DFT (r2SCAN) predicts that orthorhombic Mg2GaNbN4 (space group #31) has an electric field gradient Vzz at Mg of -0.82 ×10²¹ V/m², a Mg quadrupolar asymmetry parameter ηQ of 0.52, an absolute value of eQV_zz/h at the magnesium nucleus of 3.93 MHz, a highest Mg NQR frequency of 1.13 MHz, an electric field gradient Vzz at Ga of -1.77 ×10²¹ V/m² and a Ga quadrupolar asymmetry parameter ηQ of 0.48.
DFT (r2SCAN) predicts that trigonal BaMnPtO6 (space group #149) has an electric field gradient Vzz at Ba of -8.75 ×10²¹ V/m², a Ba quadrupolar asymmetry parameter ηQ of 0.00, an absolute value of eQV_zz/h at the barium nucleus of 49.9 MHz, a highest Ba NQR frequency of 25.0 MHz, an electric field gradient Vzz at Mn of 0.56 ×10²¹ V/m² and a Mn quadrupolar asymmetry parameter ηQ of 0.00.
DFT (r2SCAN) gives tetragonal CaRh4Si2 (space group #136) an electric field gradient Vzz at Ca of -2.04 ×10²¹ V/m², a Ca quadrupolar asymmetry parameter ηQ of 0.85, an absolute value of eQV_zz/h at the calcium nucleus of 2.01 MHz, a highest Ca NQR frequency of 0.398 MHz, an electric field gradient Vzz at Rh of -5.93 ×10²¹ V/m² and a Rh quadrupolar asymmetry parameter ηQ of 0.28.
DFT (r2SCAN) predicts that hexagonal ordered Ti2Hg0.5Cd0.5N (space group #187) has an electric field gradient Vzz at Cd of -17.6 ×10²¹ V/m², a Cd quadrupolar asymmetry parameter ηQ of 0.00, an electric field gradient Vzz at N of -0.27 ×10²¹ V/m², a N quadrupolar asymmetry parameter ηQ of 0.00, an absolute value of eQV_zz/h at the nitrogen nucleus of 0.131 MHz and a highest N NQR frequency of 0.098 MHz.
r²SCAN+U gives monoclinic BaWF5 (space group #15) an electric field gradient Vzz at Ba of -5.67 ×10²¹ V/m², a Ba quadrupolar asymmetry parameter ηQ of 0.60, an absolute value of eQV_zz/h at the barium nucleus of 32.3 MHz, a highest Ba NQR frequency of 17.1 MHz, an electric field gradient Vzz at W of 24.3 ×10²¹ V/m² and a W quadrupolar asymmetry parameter ηQ of 0.89.
r²SCAN+U predicts that monoclinic UTiF7 (space group #4) has an electric field gradient Vzz at Ti of 4.93 ×10²¹ V/m², a Ti quadrupolar asymmetry parameter ηQ of 0.18, an absolute value of eQV_zz/h at the titanium nucleus of 29.5 MHz and a highest Ti NQR frequency of 6.29 MHz.
DFT (r2SCAN) gives orthorhombic Ti3CO2 (space group #70) an electric field gradient Vzz at C of 0.19 ×10²¹ V/m² and a C quadrupolar asymmetry parameter ηQ of 0.27.
DFT (r2SCAN) gives Ni4Rh4Ga (space group I4/mmm) an electric field gradient Vzz at Ga of 4.74 ×10²¹ V/m², a Ga quadrupolar asymmetry parameter ηQ of 0.00, an absolute value of eQV_zz/h at the gallium nucleus of 19.6 MHz and a highest Ga NQR frequency of 9.79 MHz.
DFT (r2SCAN) gives monoclinic Mg6AgGa2 (space group #12) an electric field gradient Vzz at Ag of 1.68 ×10²¹ V/m², an Ag quadrupolar asymmetry parameter ηQ of 0.03, an electric field gradient Vzz at Ga of 1.24 ×10²¹ V/m², a Ga quadrupolar asymmetry parameter ηQ of 0.28, an absolute value of eQV_zz/h at the gallium nucleus of 5.13 MHz and a highest Ga NQR frequency of 2.60 MHz.
DFT (r2SCAN) gives triclinic K2Pb4Si8O21 (space group #2) an electric field gradient Vzz at K of 1.91 ×10²¹ V/m², a K quadrupolar asymmetry parameter ηQ of 0.46, an absolute value of eQV_zz/h at the potassium nucleus of 2.78 MHz and a highest K NQR frequency of 1.44 MHz.
r²SCAN+rVV10 gives triclinic C18H13BrN2O (space group #2) an electric field gradient Vzz at O of 14.5 ×10²¹ V/m², an O quadrupolar asymmetry parameter ηQ of 0.35, an absolute value of eQV_zz/h at the oxygen nucleus of 8.95 MHz, a highest O NQR frequency of 2.63 MHz, an electric field gradient Vzz at Br of 73.1 ×10²¹ V/m² and a Br quadrupolar asymmetry parameter ηQ of 0.06.
DFT (r2SCAN) predicts that orthorhombic Y2Ni2Zn (space group #71) has an electric field gradient Vzz at Y of 4.33 ×10²¹ V/m², an Y quadrupolar asymmetry parameter ηQ of 0.14, an electric field gradient Vzz at Ni of 5.54 ×10²¹ V/m², a Ni quadrupolar asymmetry parameter ηQ of 0.14, an absolute value of eQV_zz/h at the nickel nucleus of 21.7 MHz and a highest Ni NQR frequency of 10.9 MHz.
DFT (r2SCAN) gives tetragonal Eu5Si3H (space group #97) an electric field gradient Vzz at H of 0.06 ×10²¹ V/m², a H quadrupolar asymmetry parameter ηQ of 0.14, an absolute value of eQV_zz/h at the hydrogen nucleus of 0.0039 MHz and a highest H NQR frequency of 0.0031 MHz.
DFT (r2SCAN) gives La4CoSn (space group C2/m) an electric field gradient Vzz at Co of -11.0 ×10²¹ V/m², a Co quadrupolar asymmetry parameter ηQ of 0.25, an absolute value of eQV_zz/h at the cobalt nucleus of 112 MHz, a highest Co NQR frequency of 23.9 MHz, an electric field gradient Vzz at Sn of 3.94 ×10²¹ V/m² and a Sn quadrupolar asymmetry parameter ηQ of 0.26.
DFT (r2SCAN) predicts that LaMg6Ag4 (space group P-6m2) has an electric field gradient Vzz at La of -6.28 ×10²¹ V/m², a La quadrupolar asymmetry parameter ηQ of 0.00, an absolute value of eQV_zz/h at the lanthanum nucleus of 31.3 MHz and a highest La NQR frequency of 6.70 MHz.
r²SCAN+rVV10 predicts that BaCaPCl (space group R3m) has an electric field gradient Vzz at Ba of 0.90 ×10²¹ V/m², a Ba quadrupolar asymmetry parameter ηQ of 0.00, an absolute value of eQV_zz/h at the barium nucleus of 5.14 MHz, a highest Ba NQR frequency of 2.57 MHz, an electric field gradient Vzz at Ca of 2.62 ×10²¹ V/m² and a Ca quadrupolar asymmetry parameter ηQ of 0.00.